formula	system	method	remark	⁷¹Ga C_Q [MHz]
low-density amorphous InGaZnO4 (5.24 g/cm³)	Ga atom (bonded to 4 O; 3.94 Å from the defect) at an O vacancy holding two H (charge 0; as two H on metals; the missing O was bonded to 2 Ga and 1 Zn; nearest metals Ga at 1.7 Å, Ga at 1.9 Å, Zn at 3.4 Å, In at 3.9 Å and Ga at 4.1 Å)	HSE06 on r²SCAN geometries	such values missed their lab check; a learned potential made the glass	-14.2
Ga2O3 (amorphous)	Ga atom (bonded to 5 O; 2.57 Å from the defect) at interstitial H (charge +1; as a hydroxyl; nearest metals Ga at 2.2 Å, Ga at 2.3 Å, Ga at 2.6 Å, Ga at 2.9 Å and Ga at 2.9 Å)	HSE06 on r²SCAN geometries	such values missed their lab check; a learned potential made the glass; includes a lasting rearrangement of the glass	14.8